First-principles data

Within PBEsol on r2SCAN geometries, an added Co atom in a-MgSiO3 (average of the lowest-energy sites of the cells) (remark: not checked against measurements; a learned potential made the glass) is found to have a (3+/2+) level relative to the valence band maximum of 0.11 eV, a (2+/+) level relative to the valence band maximum of 1.58 eV and a (+/-) level relative to the valence band maximum of 2.96 eV. Within ωB97X-D3(BJ), the gas-phase ligand exchange MoCp2Cl2 + Si2H6 → MoHCp2Cl + SiH3SiH2Cl is found to have a length of the first reactant's molybdenum–chlorine bond undergoing reaction of 2.44 angstrom, a Mayer bond index for the Mo-Cl bond that reacts in the first reactant of 0.91, a first reactant's Hirshfeld charge on molybdenum of 0.50 e, a Si–H interatomic distance for the bond undergoing reaction in the second reactant of 1.49 angstrom, a second-reactant Mayer bond order for the Si–H bond that undergoes reaction of 0.95 and a reaction-site Si charge in the second reactant from Hirshfeld population analysis of 0.2 e.